At the PBEsol level, In2AlBAs4 (space group Amm2) (at 3 GPa) shows a lowest Γ-point phonon frequency excluding acoustic modes (imaginary reported as negative) of 36.63 cm-1.
According to PBEsol, Pd3PtSn4 (space group Pm) has a lowest Γ-point phonon frequency excluding acoustic modes (imaginary reported as negative) of 63.13 cm-1.
At the PBEsol level, Cs2PdBr3Cl (space group Amm2) shows an average volume per atom of 39 Å³ per atom.
According to HISS+SOC, Li5Pd (space group P-62m) has a lowest Γ-point phonon frequency excluding acoustic modes (imaginary reported as negative) of 117.0 cm-1.